Computed values

α-quartz GeO2 (P3121), F on O's site next to F on O's site, charge +1, spin 1/2, about C1 symmetry, nucleus: Ge with 4 O at 1.73 to 1.74 Å, 3.39 Å from the atom with the most spin / PBEsol on HSE06 geometries (remark: this charge is never the stable one; the sign means little, as η is near 1) / germanium-73 quadrupole coupling constant (QCC): 15.1 MHz